Crystal	Symmetry	System	Functional	Result
Al<sub>2</sub>In<sub>6</sub>P<sub>7</sub>As	P3m1	on the lattice of Ga6Al2P7As	HSE06 hybrid DFT	calculated energy band gap 1.78 eV
Hf<sub>2</sub>SiN<sub>4</sub>	Cc	-	GLLB-SC	hole effective mass m<sub>h</sub>* harmonically averaged over directions 2.238 m_e